According to DFT-PBEsol, MgSc₂HfO₆ (magnesium scandium hafnium oxide) in R3̄ has a K_0 of 125 GPa.
According to DFT-PBEsol, ScNi₂TaO₆ (scandium nickel tantalum oxide) in R3 has a K_0 of 191 GPa.
At the PET-MAD-S 1.6 (machine-learned potential) level, Ga2AlAsSe3 in Cm shows a K_0 of 41 GPa.
According to GFN1-xTB (tight binding), AgCu2Cl4 in P-42m has a K_0 of 20 GPa.
According to DFT (LDA), Li in Fm-3m has a K_0 of 16 GPa. Experimentally, Li (bcc, Im-3m) has a bulk modulus of 12 GPa.
According to DFT-PBEsol, intermetallic ScRuCuSn in F4̄3m (in the ScCoCuSn lattice) has a K_0 of 197 GPa.
According to PET-MAD-S 1.6 (machine-learned potential), Ca₆SSe₄Te in C2/m has a K_0 of 50 GPa.
According to DFT-PBEsol, Ti₅Si (titanium silicide) in Cmmm (remark: doubtful: it relaxed to a cell whose proportions differ from the given one's by over 8%) has a K_0 of 131 GPa.
At the PET-OMat-S (machine-learned potential) level, Ge₆Si₅Zr in C222 shows a K_0 of 65 GPa.
At the PET-OMat-S (machine-learned potential) level, intermetallic ScRuIn₅ in P4/mmm shows a K_0 of 74 GPa.
At the PET-OMat-S (machine-learned potential) level, ordered ScP₀.₅Sb₀.₅ in P6₃/mmc (in the Sc₂PBi lattice) shows a K_0 of 68 GPa.
At the PET-OMat-S (machine-learned potential) level, intermetallic Co₂MnPd in P4/nmm shows a K_0 of 152 GPa.
At the MACE-MPA-0 (machine-learned potential) level, ordered TiIn₀.₅Al₀.₅ in P4/mmm shows a K_0 of 110 GPa.
At the hybrid DFT (HSE06) level, intermetallic Ti₂Cd in P6₃/mmc shows a K_0 of 103 GPa.
At the PET-MAD-S 1.6 (machine-learned potential) level, SSc₆SnTe₄ in C2/m shows a K_0 of 61 GPa.
At the hybrid DFT (HSE06) level, ordered BaMg₀.₇₅Zn₀.₂₅ in P4/mmm shows a K_0 of 17 GPa.